First-principles data

tetragonal Hf2Au [I4/mmm] by derived from r²SCAN, and from the RPA on the lowest face (on RPBE's orbitals, with r²SCAN's relaxation) => product of shear modulus and interatomic spacing divided by the surface energy in the random phase approximation 9.5
hexagonal LaNi2Ga3 [P6/mmm] by derived from r²SCAN, and from the RPA on the lowest face (on RPBE's orbitals, with r²SCAN's relaxation) => product of shear modulus and interatomic spacing divided by the surface energy in the random phase approximation 11.1
ZrGeSb [P4/nmm] by derived from r²SCAN, and from the RPA on the lowest face (on RPBE's orbitals, with r²SCAN's relaxation) => product of shear modulus and interatomic spacing divided by the surface energy in the random phase approximation 19.9